{"compound": "Zn-doped Σ13 (320)[001] symmetric tilt grain boundary in fcc Cu", "system": "on a Cu site at a distance of 2.7 Å from the grain boundary plane, 1 solute atom per 0.69 nm² of boundary", "method": "r2SCAN meta-GGA", "remark": "this method missed its lab check", "segregation energy relative to a substitutional site in bulk Cu (negative = favorable segregation) [eV]": -0.02}